Calculations on Pt₂SnO₆ in Pm, no. 6 with r2SCAN, from the elastic constants yield a longitudinal sound speed of a polycrystal of 4.09 km/s, a shear sound speed of a polycrystal of 2.26 km/s and a Debye temperature from the elastic constants of 270 K.